Q: What does HSE06 hybrid DFT give for interstitial H near the interface of Si2N2O on Si(001) (5.6 Å into the Si from interface 1, bonded to 2 Si at charge +1, bonded to 1 Si at charge -1) (remark: one site in one model; shallow levels aren't counted; its depth differs with its charge)?
A: The thermodynamically stable charge state with the Fermi level at the Si valence band maximum is 1 e and the stable charge state with the Fermi level at the conduction band minimum of Si is -1 e.

Q: What does HSE06 hybrid DFT give for N on Si's site near the interface of SiO2 on Si(001) (model 3) (7.3 Å deep in Si, measured from interface 1) (remark: one site in one model; shallow levels aren't counted)?
A: The thermodynamically stable charge state with the Fermi level at the Si valence band maximum is 1 e and the stable charge state with the Fermi level at the conduction band minimum of Si is -1 e.

Q: What does TASK give for an O vacancy with added H near the interface of Hf₀.₅Zr₀.₅O₂/SiO₂ on Si(001) (d = 0.1 Å into a-Hf₀.₅Zr₀.₅O₂ from the first SiO₂/Hf₀.₅Zr₀.₅O₂ interface (interface 2)) (remark: one site in one model; shallow levels aren't counted; the passivant doesn't stay bonded at the defect; includes a wider rearrangement of the stack; its depth differs with its charge)?
A: The thermodynamically stable charge state with the Fermi level at the Si valence band maximum is 3 e and the stable charge state with the Fermi level at the conduction band minimum of Si is 1 e.